According to HSE06 on r2SCAN geometries, an O atom (bonded to 1 Ga and 3 Zn; 3.30 Å from the defect) at an O vacancy (charge 0; the missing O was bonded to 1 Ga and 2 Zn; nearest metals Ga at 1.5 Å, Zn at 1.5 Å, Zn at 2.2 Å, Ga at 3.2 Å and Ga at 3.6 Å) in amorphous InGaZnO4 (remark: such values missed their lab check; a learned potential made the glass) has a ¹⁷O NMR quadrupolar coupling parameter C_Q of -3.34 MHz.
According to DFT-r2SCAN, an O atom (bonded to 1 In, 1 Ga and 2 Zn at 1.84 to 2.26 Å) in amorphous oxide with a metal composition of In:Ga:Zn = 3:1:2 (sample 6, generated by quenching, no defect introduced) (remark: such values missed their lab check; a learned potential made the glass; the sign means little, as η is near 1) has a ¹⁷O NMR quadrupolar coupling parameter C_Q of 3.97 MHz and an electric field gradient asymmetry parameter of 0.99.